crystal; space group; system; functional; remark; result
amorphous In-Ga-Zn oxide (In:Ga:Zn = 1:2:1); -; 18 In atoms, defect-free, quenched sample 8; DFT-r2SCAN; "such values missed their lab check, which had only other elements; a learned potential made the glass"; "overall mean magnitude of the ¹¹⁵In NMR quadrupolar coupling C_Q 217 MHz; mean abs(C_Q) of ¹¹⁵In (7 sites, In–O CN = 5) 260 MHz; mean abs(C_Q) of ¹¹⁵In (11 sites, In–O CN = 6) 190 MHz"
amorphous InGaZnO4 surface at a coverage of 6.9 OH per nm²; -; "Si atom (in C8H23N2Si; bonded to 2 H and 2 N, and to O of the surface) of reacted SiH2(NEt2)2 (turned into C8H23N2Si (with H from the slab, on Ga and O)), areal coverage of 0.43 per square nanometer"; HSE06 ΔSCF on r2SCAN+rVV10 geometries; "not checked against measurements; one small patch, and a learned potential made the glass; the surface is metastable, as it has a lower form; other products may be lower"; Si 2p3/2 core-level binding-energy shift relative to Si bonded to 2 H and 2 N in gaseous SiH2(NEt2)2 0.04 eV
Zr-O bond cleavage of the Zr silicate cluster model ZrF3-OSi(OH)3 by acid hydrolysis with H3O⁺ in water; -; with 3 extra water molecules treated explicitly, 1 mol L⁻¹ etchant, via hydrolysis; ωB97M-V/SMD//B3LYP-D4; "this method missed its lab check; B3LYP-D4 and ωB97M-V disagree, so the saddle may be misplaced; the metal has fewer neighbors than in many solids, so may react far more easily than its film; the metal may hold too few waters; ωB97M-V's barriers on metals are below measured ones; forms with a further bridge, which can be much lower, were left out"; "gas-phase ΔE_el part of the activation Gibbs energy at 25 °C -10.8 kJ/mol; continuum solvation correction ΔΔG_solv to the free-energy barrier at 25 °C 12.1 kJ/mol; ΔZPE term of the free-energy barrier ΔG‡ at 25 °C 0.6 kJ/mol; thermal enthalpy contribution to the Gibbs free energy of activation at 25 °C -0.7 kJ/mol; −TΔS‡ at 25 °C 3.3 kJ/mol"
the reaction CH3C(CH2)CH3* → CH3C(CH2)CH2* + H* on Al/Cu-terminated θ-CuAl2(101); -; -; r2SCAN+rVV10//rev-vdW-DF2; the same calculation in rev-vdW-DF2 missed its lab check; "barrier height from the adsorbed reactant to the transition state 0.56 eV; saddle-point energy with respect to the gaseous reactant -0.01 eV"
added Rh atom in a-Zr2Al2O7; -; +2 charge state, Fermi level at the middle of the gap, averaged over supercells using the most stable site in each; DD-PBE0 on r2SCAN geometries; "not checked against measurements; a learned potential made the glass"; E_sol vs. isolated Rh atom -2.74 eV
single-layer AlGaS2Se with the α-In2Se3 structure, layer sequence S–Al–Se–Ga–S from the bottom; -; relaxed from a polar starting structure with the fourfold-coordinated metal at the bottom and the sixfold-coordinated one on top; DFT-r2SCAN; "not checked against measurements; another form is lower than the polar one"; calculated bandgap energy 1.35 eV
the aqueous cleavage of the Si-Ge bond of Si(OH)3-GeH3 (a cluster model of SiGe) by HF2⁻ with NH4⁺; -; 3 further explicit waters, etchant at 1 mol/L, its parts already together, associative path; ωB97M-V/SMD//B3LYP-D4; "this method missed its lab check; ωB97M-V's barriers for Ge and SiGe are far above those from measured etch rates"; "largest free energy barrier at 25 °C measured from the reactants or any preceding minimum 41.5 kJ/mol; log10 of the pseudo-first-order Eyring rate constant per bond in s⁻¹ at 25 °C and 1 mol/L preassociated etchant 5.5"
HfZrO4 (HZO); #7; F at the O position paired with W at the Hf position, polar orthorhombic phase, Hf and Zr in alternate (001) planes, charge 0, spin 3/2, on the O site with 2 Hf and 1 Zr at a mean 2.11 Å, about C1 symmetry, nucleus: Zr with 7 O at 2.04 to 2.29 Å, 3.42 Å from the atom with the most spin; PBEsol on HSE06 geometries; "hardly checked against measurements for such a metal; the isotropic part is numerically unsure by about 3 MHz; the isotropic part lacks core polarization"; a_iso(⁹¹Zr) -5.99 MHz
InP (indium phosphide); -; O at the P position paired with O at the P position, charge +2, C2v symmetry, local vibrational mode: the 3rd highest of 6, shared by the defect's O and O; DFT-r2SCAN; the structure may be metastable in r2SCAN; "fractional contribution to the mode's kinetic energy from the defect's other oxygen atom 0.46; fraction of the mode's kinetic energy on one of the two O atoms of the defect 0.45; fraction of the mode's kinetic energy on one In atom 2.19 Å from the defect O atom 0.03; angle of the mode eigenvector to a ⟨111⟩ axis at the second of the defect's two oxygen atoms 18 °"
reaction Al(Me-amd)I* → Al(Me-amd)* + I* on Al-terminated NiAl(100); -; Me-amd: N,N'-dimethylacetamidinate; harmonic transition-state theory on RPBE//rev-vdW-DF2; -; "log10 of the rate constant of the forward reaction in s⁻¹ at 200 °C 5.2; log10 of the rate constant of the forward reaction in s⁻¹ at 300 °C 6.5; log10 of the rate constant of the forward reaction in s⁻¹ at 400 °C 7.4; base-10 logarithm of the per-site reverse rate constant in s⁻¹ at 300 °C and unit coverages 6.3"
bulk AlSb (F-43m) in which 3.12% of the antimony sites are occupied by germanium (impurity density 5.4×10²⁰ cm⁻³); -; periodically arranged neutral impurities, cell dimensions from r2SCAN+rVV10 for the undoped crystal, no spin-orbit interaction; TASK on r2SCAN geometries; not checked against measurements; "VBM energy of the doped crystal relative to the pristine VBM, after alignment at the host cores 0.085 eV; VBM spectral weight 99 %; atom-projected weight of Ge at the valence band edge E_V 3.8 %; change in CBM energy due to doping, with the host atom cores as reference 0.048 eV; spectral weight retained by the conduction band edge 100 %; atom-projected weight of Ge at the conduction band edge E_C 0.7 %"
bixbyite indium oxide; -; C at the O position paired with Zn at the In position, charge +3, on the In site with 6 O at 2.13 to 2.23 Å, atom: Zn with 1 C at 1.91 Å and 3 O at 1.95 to 1.98 Å, part of the defect; PBEsol ΔSCF on r2SCAN geometries; such values missed their lab check, which had only other elements; Zn 2p core-level binding energy shift relative to substitutional Zn on the In site in charge state -1 1.82 eV
a 5-atom Sn cluster on bare GaAs(110); -; lowest form found, unreacted with the surface; rev-vdW-DF2; "the same calculation in r2SCAN+rVV10 missed its lab check; the program warned about an electronic state; the flat form isn't level"; binding energy per atom relative to free atoms (positive = bound) 3.08 eV
the aqueous conversion of [Ti(C6H4O2)2(OH)(H2O)]⁻ (distorted octahedral, singlet, ligand bound by 4 phenolic O) to [Ti(C6H4O2)2(OH)]⁻ (square pyramidal, singlet, ligand bound by 4 phenolic O); -; "balanced by liquid water; ligand, in any protonation state: catecholate"; LC-ωPBE-D3(BJ)/SMD//B3LYP-D4 with no outer waters; not checked against measurements; standard ΔG at 25 °C -4.0 kJ/mol
reaction I2* → 2 I* on Al-terminated D023-ZrAl3(110); -; -; RPBE//rev-vdW-DF2; not checked against measurements; surface reaction energy ΔE, each adsorbate in its own cell -2.28 eV
gaseous XeF4; -; name: xenon tetrafluoride; binary-encounter-Bethe (BEB) theory on Hartree-Fock orbitals with an ωB97M-V threshold; this method missed its lab check; total electron-impact ionization cross section at the peak 7.36 Å²